Q: What does r2SCAN give for orthorhombic Mg<sub>3</sub>Pd<sub>3</sub>Au<sub>2</sub> [#47]?
A: The bulk modulus is 119 GPa.

Task: estimate the LDA result for the (110) surface plane of orthorhombic Sc<sub>3</sub>Ag<sub>4</sub>Al<sub>4</sub> [#71].
Answer: work function 4.1 eV

Q: What does RPBE give for the (13-41) surface plane of rhombohedral MgAg<sub>6</sub>Zn<sub>6</sub> [#148] (remark: on (13−41), next to Ag and Zn)?
A: The energy of O2's fragments side by side in RPBE is -3.19 eV.

Task: estimate the r²SCAN+rVV10 result for the (010) surface plane of orthorhombic KYCdSe<sub>3</sub> [#63].
Answer: semilocal electron affinity 1.11 eV and semilocal ionisation energy 3.62 eV